non-SCC DFTB (tight binding) run on SiC (space group P6_3/mmc), (10-10) facet, film thickness 9.9 Å finished: surface formation energy = 1.4 J/m² [experiment: SiC (hexagonal, P63mc): mean surface energy = 3 J/m²]
PBE+D3(BJ) run on ordered InSe0.5S0.5 (space group P6_3mc) finished: electron effective mass m* = 0.11 m₀
LDA (VWN) run on SnSiS2Se2 (space group Pm), nanosheet, thickness of 2 layers finished: computed band gap = 0.0 eV
HSEsol run on BSb, nanosheet finished: E_vac − E_CBM = 4.2 eV
r2SCAN run on In, (111) thin film, ≈8 Å thick, In → Au substitution at the outermost In sites (remark: doubtful) finished: DOS within ~0.2 eV of EF = 0.407 states/eV per atom
PBE0@PBE run on ZrNCl, nanosheet finished: IP = 7.7 eV
PBE run on Sr3Ca (space group Pm-3m) finished: DOS within ~0.4 eV of EF = 1.274 states/eV per atom, direction-averaged ωp = 2.156 eV, mean ρ0 × λ over crystal directions = 20.24 10⁻¹⁶ Ω m², mixing enthalpy (reference states: Ca and Sr, both in space group Fm-3m) = 12.42 meV/atom
PBE run on TaPbSe2 (space group P-6m2), (11-20) facet, film thickness 7.0 Å finished: work function φ = 4.3 eV